Calculated properties

1. BaPbTi2O6 (I4mm, No. 107): PBE+U (remark: doubtful) conduction-band effective mass 0.74 mₑ
2. ordered Sn0.5Ge0.5SSe (Cm, No. 8), nanosheet, 1 layer: PBE+D3(BJ) (remark: doubtful: the gap is so narrow that the bands may be inverted) conduction-band effective mass 0.31 mₑ
3. ZnSc2O4 (R3m): GGA-PBE conduction-band effective mass 0.47 mₑ
4. SnPt3S8 (P-3m1, No. 164), nanosheet, 2 layers: DFT-LDA conduction-band effective mass 0.38 mₑ
5. SnSSe (Cm, No. 8): PBE+D3(BJ) conduction-band effective mass 0.32 mₑ
6. CdI2 (R3m, No. 160): PBE+D3(BJ) conduction-band effective mass 0.78 mₑ
7. ordered CdTe0.25S0.25Se0.5 (Cm, No. 8): r²SCAN conduction-band effective mass 0.11 mₑ
8. BiBr3 (C2/m, No. 12): GLLB-SC conduction-band effective mass 0.73 mₑ